DFT results

Within r²SCAN, Ba3GaN3 (No. 176) is found to have a D_calc of 5.43 g/cm^3, a signed distance to the hull of all other phases (positive above) of -18 meV atom⁻¹ and a cohesive energy per atom of 4.03 eV per atom.
Within r²SCAN, YB2C2 (No. 127) is found to have a D_calc of 4.39 g/cm^3, a signed distance to the hull of all other phases (positive above) of -48 meV atom⁻¹, a cohesive energy per atom of 6.88 eV per atom and a total density of states (TDOS) at EF of 0.18 per eV per atom.
Hf3C2Bi2 (R-3m) was studied in r2SCAN+D4, where its D_calc equals 11.96 g/cm^3, its signed distance to the hull of all other phases (positive above) equals -31 meV atom⁻¹ and its total density of states (TDOS) at EF equals 0.23 per eV per atom.
Within r²SCAN, Zn2Sc3In5Sn2O18 (No. 143) is found to have a D_calc of 6.29 g/cm^3, a signed distance to the hull of all other phases (positive above) of 46 meV atom⁻¹ and a cohesive energy per atom of 5.10 eV per atom.
calcite-type SrCO3 (R-3c) was studied in r²SCAN, where its D_calc equals 3.40 g/cm^3, its signed distance to the hull of all other phases (positive above) equals 53 meV atom⁻¹ and its cohesive energy per atom equals 6.00 eV per atom. Measurements on SrCO3 (strontianite, Pnma) find a density of 3.7 g/cm³.
VW6MnZn8Al16 (Pm) was studied in r2SCAN+rVV10, where its D_calc equals 7.79 g/cm^3, its signed distance to the hull of all other phases (positive above) equals 21 meV atom⁻¹, its cohesive energy per atom equals 4.28 eV per atom and its total density of states (TDOS) at EF equals 0.15 per eV per atom.
Within r2SCAN+rVV10, GaC2H6TeBr (P1) is found to have a D_calc of 3.13 g/cm^3, a signed distance to the hull of all other phases (positive above) of 24 meV atom⁻¹ and a cohesive energy per atom of 3.64 eV per atom.
Y4MnS7 (No. 8) was studied in r²SCAN, where its D_calc equals 3.99 g/cm^3, its signed distance to the hull of all other phases (positive above) equals 34 meV atom⁻¹ and its cohesive energy per atom equals 5.53 eV per atom. Experiment gives Y4MnS7 (monoclinic, Y5S7 type, C2/m) a density of 4 g/cm³ (X-ray density).
Within r2SCAN+U, FeAl5B3As8O32(AsO4) (No. 5) is found to have a D_calc of 3.60 g/cm^3 and a signed distance to the hull of all other phases (positive above) of 25 meV atom⁻¹.
Si3C3H (No. 166) was studied in r2SCAN+rVV10, where its D_calc equals 2.81 g/cm^3, its signed distance to the hull of all other phases (positive above) equals 48 meV atom⁻¹ and its cohesive energy per atom equals 5.95 eV per atom.
RhCuAl2 (No. 67) was studied in r2SCAN+rVV10, where its D_calc equals 6.99 g/cm^3, its signed distance to the hull of all other phases (positive above) equals -39 meV atom⁻¹, its cohesive energy per atom equals 5.10 eV per atom and its total density of states (TDOS) at EF equals 0.08 per eV per atom.
Cu3ScO6 (No. 206) was studied in r2SCAN+U, where its D_calc equals 4.52 g/cm^3 and its signed distance to the hull of all other phases (positive above) equals 248 meV atom⁻¹.
Within r2SCAN+U, CoVO4 (No. 62) is found to have a D_calc of 4.57 g/cm^3 and a signed distance to the hull of all other phases (positive above) of 29 meV atom⁻¹.
Within r2SCAN+rVV10, NaInZrTeSe6 (C2) is found to have a D_calc of 5.01 g/cm^3, a signed distance to the hull of all other phases (positive above) of 68 meV atom⁻¹ and a cohesive energy per atom of 3.69 eV per atom.
LaPd6ThSe4S4 (No. 195) was studied in r²SCAN, where its D_calc equals 7.29 g/cm^3, its signed distance to the hull of all other phases (positive above) equals 39 meV atom⁻¹, its cohesive energy per atom equals 4.56 eV per atom and its total density of states (TDOS) at EF equals 0.23 per eV per atom.
Within r2SCAN+rVV10, TaMo2Te5I (Pmmn) is found to have a D_calc of 7.99 g/cm^3 and a cohesive energy per atom of 4.14 eV per atom.